Compound; Symmetry; System; Theory; Remark; ΔE_sub [eV]
TbRuGa3; Pm-3m; Ag substituting for Ru, 1 in 6; SevenNet-l3i5 (machine-learned potential); -; 0.52
La₈As₃Se₅; #166; Te_Se defect (site 1 of 3), substitution level 1/10; PET-MAD-S 1.6 (machine-learned potential); -; 0.97
Ag₂ZnAlTe₄; #82; Sn_Al defect, substitution level 1/4; HSE06; -; 0.20
Cs2In2As2O; C2/m; Se substituting for As, 1 in 8; r2SCAN; doubtful: the k-mesh, or the interpolation on it, may be too coarse; -0.37